1. α-cristobalite SiO2(101) with 4.9 single silanols per nm², band of the antisymmetric N-H stretch of NH2 bonded to Hf (one mode per cell) at the reacting site after the step O-HfCl3* + NH3 → O-HfCl2(NH2)* + HCl (earlier: HfCl4 binds at O-H and loses Cl as HCl), 1.6 nm² cell: PBEsol (remark: not checked against measurements; the product may have lower forms) per-cell infrared absorption intensity for light polarized normal to the surface 11 km/mol
2. otherwise H-covered Si(110), band of the Si-H stretch of SiH bonded to Ge and two Si (one mode per cell) at the reacting site before the step SiH2Cl2(g) → SiHCl2* + H* (at two bonded surface atoms (bare Ge and bare Ge)), 1.3 nm² cell: PBEsol (remark: not checked against measurements; rough, from few k-points) infrared intensity per cell, sum of the two in-plane polarizations 75 km/mol